Calculated properties

Calculations on a surface Hf atom (bonded to 4 O and 4 F; 2.4 Å below the adsorbate-free surface's top heavy atom) beside reacted AlHMe2 (split into CH3Al (on F) and CH4 (with no bond to the surface)) on monoclinic HfO2 (-111) surface after fluorination (18.3 × 10¹⁴ F atoms/cm²) (coverage = 0.76/nm2) with r2SCAN ΔSCF on r2SCAN+rVV10 geometries (remark: its lab check passed, but had no case like this; the surface is metastable, as it has a lower form; other products may be lower; less sure, as electrons probably drifted into a level that the hole pulls down; less sure for a transition metal in a compound) yield a Hf 4f7/2 BE shift from the substrate signal of -0.86 eV and a final-state term of ΔE_B(Hf 4f7/2) relative to the substrate peak of -0.71 eV.